compound & system & theory & remark & energy of the heaped or upright form relative to the flat-lying form [eV] \\
\hline
Ta_4 cluster on β-Si3N4(10-10) with 4.5 NH2 and 4.5 NH groups per nm² & adsorbed without reacting with the surface & rev-vdW-DF2 & the same calculation in r2SCAN+rVV10 missed its lab check; may include a change of the surface itself; rests on an intact structure that is metastable against reacting with the surface; the flat form isn't level & -1.35 \\
a 2-atom Fe cluster on α-cristobalite SiO2(101) with 4.9 single silanols per nm² & unreacted with the surface & rev-vdW-DF2 & the same calculation in r2SCAN+rVV10 missed its lab check; may include a change of the surface itself; rests on an intact structure that is metastable against reacting with the surface & -0.20 \\
a 2-atom Zn cluster on Ru(0001), with a full layer of H in fcc hollows & unreacted with the surface & RPBE & the same calculation in r2SCAN+rVV10 missed its lab check & 0.02 \\
Bi_4 cluster on H-terminated 4H-SiC(0001) (one H per top-layer Si atom) & adsorbed without reacting with the surface & GGA-PBEsol & the same calculation in r2SCAN+rVV10 missed its lab check & -1.87 \\
a 3-atom Sb cluster on monolayer 1T-HfS2 & unreacted with the surface & r2SCAN+rVV10 & this method missed its lab check & 1.23 \\